Computed values

formula  space group  method  Fermi-level density of states g(EF) in the presence of SOC [per eV per atom]
rhombohedral PtPd₂RhBa₆  R3  DFT-r2SCAN  0.61
orthorhombic IrBaP  Cmce  DFT-r2SCAN  0.32
PbY5Te4  I4/m  r²SCAN+rVV10  0.43
monoclinic La₄GeSb₂Te  P2/m  r²SCAN+rVV10  0.14